DFT results

Task: estimate the HSE06 hybrid DFT result for TlInSe2O6F2 (space group Pm).
Answer: V/N 15.6 Å3/atom

Q: What does optB88-vdW give for BrCdCl₅KSb (space group P1) (remark: doubtful: it relaxed to a cell whose proportions differ from the given one's by over 8%)?
A: The V/N is 30.8 Å3/atom.